DFT results

PBEsol run on As1 P1 Ta2 (Imm2), +1.6% (100) biaxial strain (remark: doubtful: the k-mesh, or the interpolation on it, may be too coarse) finished: N(E) within ~0.2 eV of E_F = 0.140 states/eV per atom
PBE+D3(BJ) run on In4 S2 Se1 Te1 (P3m1), ordered P3m1 structure with 12% unlike-atom pairs finished: E_form = -0.4 eV atom⁻¹
PBEsol run on Hf1 Pt1 Si1 (F-43m), +2% (110) biaxial strain finished: calculated smallest valence-to-conduction band gap at the same k-point = 1.783 eV
PBEsol run on Ag1 Cu1 Ni1 Sn1 (F-43m) finished: average volume per atom = 15 Å3/atom
PBEsol run on Mn4Co4CN (P4/mmm), at 1.5 GPa finished: average volume per atom = 10 Å3/atom
PBEsol run on MnP-type PdSi (Pnma) finished: N(E) within ~0.4 eV of E_F = 0.274 states/eV per atom
PBEsol run on Nb1 O8 Ti1 V2 (Pm), under biaxial strain of +2% in the (010) plane, other dimensions fixed finished: N(E) within ~0.4 eV of E_F = 0.379 states/eV per atom, spin polarization near the Fermi level = 82.11 %, highest spin moment of any atom = 1.329 Bohr magnetons, strain energy E_s = 10.32 meV per atom, mean biaxial stress (tension positive) = 5.107 GPa
PBE run on In2NAs (P3m1) finished: N(E) within ~0.2 eV of E_F = 0.130 states/eV per atom
PBEsol run on δ′-Ti2N, at a pressure of 2.5 GPa finished: N(E) within ~0.2 eV of E_F = 0.417 states/eV per atom
PET-OMAD-S (machine-learned potential) run on S1 Se3 Zr2 (P3m1) (remark: doubtful: it includes the strain energy of another functional's geometry) finished: E_form = -1.3 eV atom⁻¹
Stillinger-Weber (force field) run on S1 Se1 Zn2 (P3m1), at a pressure of 1 GPa finished: average volume per atom = 21 Å3/atom
PBE run on hexagonal BaVSe3 (P63/mmc), spins alternating (0001) planes finished: magnetic moment = 0.0 μ_B/atom
PBE run on alpha-Ta finished: crystallographic density D_x = 16.44 g/cm³, average nearest-neighbor distance ⟨d_NN⟩ = 2.874 Å, lattice parameter a = 3.319 Å, mean Ta-site bond distance (CN = 8) = 2.874 Å; vs lab value: density = 16.6 g/cm³ (cubic), a = 3.306 Å (cubic, powder)
PET-OMat-S (machine-learned potential) run on PtFe (Pm-3m) (remark: not the ground state; without LO-TO splitting) finished: highest Γ-point phonon frequency = 175 cm^-1
PBEsol+D3(BJ) run on Al2 As1 Sb1 (R3m), -2% (11-20) biaxial strain finished: average volume per atom = 25 Å3/atom
PBE+U run on Cr1 O6 Sc1 Zn3 (R3m) finished: magnetic moment = 0.3 μ_B/atom